Simulation summary

| Crystal | Space group | System | Functional | Result | lab value |
|---|---|---|---|---|---|
| Hf$_{2}$In$_{4}$Sn | P4/mbm, No. 127 | - | DFT (PBEsol) | rigidity modulus 53 GPa; elastic modulus (E) 132 GPa | - |
| C40 vanadium disilicide | - | (10$\bar{1}$1) facet | DFT (r2SCAN) | γ$_{surf}$ 2.14 J m⁻² | - |
| CsInSe$_{2}$ | R$\bar{3}$m, No. 166 | spin-restricted | r2SCAN+rVV10 | mass density 5.59 g/cm³; cohesive energy 3.24 eV atom⁻¹ | - |
| NiV$_{4}$S$_{8}$ | C2/m, No. 12 | - | DFT (r2SCAN) | mass density 3.91 g/cm³; energy above the convex hull of competing phases 22 meV per atom; cohesive energy 4.64 eV atom⁻¹ | - |
| Sc$_{12}$Ti$_{12}$Ta$_{8}$C$_{31}$ | Pm$\bar{3}$m, No. 221 | - | DFT (r2SCAN) | rigidity modulus 173 GPa; elastic modulus (E) 418 GPa | - |
| AcNiC$_{2}$ | Cc, No. 9 | (021) facet, spin-restricted | DFT (r2SCAN) | γ$_{surf}$ 0.84 J m⁻² | - |
| K2MoTeF12 | P1 | - | r2SCAN+rVV10 | V/N 14.6 Å^3/atom | - |
| Sr$_{2}$GaNbO$_{6}$ | I4/m, No. 87 | (121) facet | DFT (r2SCAN) | γ$_{surf}$ 1.35 J m⁻² | - |
| chalcopyrite beryllium silicon nitride | - | - | hybrid DFT (HSE06) | calculated band gap 4.87 eV | - |
| Li$_{2}$NiMn$_{3}$O$_{8}$ | P4$_{3}$32, No. 212 | - | DFT (r2SCAN) | mass density 4.50 g/cm³; energy above the convex hull of competing phases -22 meV per atom; cohesive energy 4.93 eV atom⁻¹ | - |
| CsCdAs | P$\bar{6}$m2, No. 187 | - | r2SCAN+rVV10 | V/N 34.2 Å^3/atom | - |
| Pd$_{12}$Cu$_{3}$Sb$_{4}$ | I$\bar{4}$3d, No. 220 | - | DFT (r2SCAN) | bulk modulus B$_{0}$ 155 GPa | - |
| Zr13Nb6C18O2 | R-3m | - | DFT (r2SCAN) | magnetic moment 0.00 μ_B/atom | - |
| K7La5H2O10 | C2/m | - | HSEsol | heat of formation -2.30 eV atom⁻¹ | - |
| Rh$_{5}$Bi$_{8}$ | P$\bar{1}$, No. 2 | (10$\bar{1}$) facet | r2SCAN+rVV10 | work function φ 4.29 eV | - |
| Lu$_{3}$AlO$_{6}$ | Cmc2$_{1}$, No. 36 | - | DFT (r2SCAN) | mass density 8.67 g/cm³; energy above the convex hull of competing phases 29 meV per atom; cohesive energy 7.03 eV atom⁻¹ | - |
| RhSiTe | P2$_{1}$/c, No. 14 | - | r2SCAN+rVV10 | V/N 19.1 Å^3/atom | - |
| BaAu$_{2}$O$_{4}$ | I4$_{1}$/a, No. 88 | - | hybrid DFT (HSE06) | magnetic moment 0.00 μ_B/atom | - |
| Ta$_{36}$SnSi$_{17}$C$_{18}$ | P$\bar{6}$m2, No. 187 | - | DFT (PBEsol) | magnetic moment 0.00 μ_B/atom | - |
| tin dioxide | P2$_{1}$/c, No. 14 | - | hybrid DFT (HSE06) | calculated direct gap E$_{g}$^dir 3.20 eV; mass density 7.03 g/cm³; energy above the convex hull of competing phases 17 meV per atom | SnO2 (cassiterite, P42/mnm): density = 6.95 g/cm³ (single crystal); SnO2 (tetragonal, P42/mnm): band gap = 3.6 eV |
| LiCu$_{3}$I$_{4}$ | Pnma, No. 62 | - | HSE06+D3 | heat of formation -0.52 eV atom⁻¹ | - |
| Ba$_{3}$FeN$_{3}$ | P6$_{3}$/m, No. 176 | - | DFT (r2SCAN) | V/N 22.6 Å^3/atom | - |
| Rh$_{2}$Th$_{2}$O$_{7}$ | Fd$\bar{3}$m, No. 227 | - | r2SCAN+U | rigidity modulus 86 GPa; elastic modulus (E) 228 GPa | - |
| CsZr$_{18}$Se$_{20}$ | Pmm2, No. 25 | - | DFT (r2SCAN) | mass density 6.49 g/cm³; energy above the convex hull of competing phases 34 meV per atom; cohesive energy 5.48 eV atom⁻¹; density of states at the Fermi energy 0.25 per eV per atom | - |